According to DFT-PBE, GaIr₂KSi [I4mm] has a calculated density of 9.02 g/cc, a cohesive energy Ec of 4.90 eV per atom and a D(EF) of 0.20 per eV per atom.
According to DFT-r2SCAN, L12 InPt₃ has a calculated density of 17.97 g/cc, a ΔE vs. competing phases of -51 meV/atom, a cohesive energy Ec of 5.29 eV per atom and a D(EF) of 0.78 per eV per atom. In the lab, it shows a density of 18.33 g/cm³ (yixunite).
At the r2SCAN+rVV10 level, AcAuH₂ [Fm3̄m] shows a calculated density of 10.97 g/cc, a ΔE vs. competing phases of 178 meV/atom, a cohesive energy Ec of 3.61 eV per atom and a D(EF) of 0.16 per eV per atom.
At the DFT-r2SCAN level, Ga₃O₆Sc [R3] shows a calculated density of 5.73 g/cc, a ΔE vs. competing phases of 48 meV/atom and a cohesive energy Ec of 5.44 eV per atom.